First-principles data

Compound  Symmetry  Case  Method  Result
NaHg2GaS4  I-42m  +1.5% biaxial strain in the (001) plane  SOGGA  hole mass (harmonic mean over directions) 0.310 m_e; energy relative to the unstrained cell 1.197 meV/atom; mean in-plane stress, positive in tension 0.539 GPa
Ba2Pt4Sn3Bi  P-4m2  -  PBEsol  volume 24.2 Å³ per atom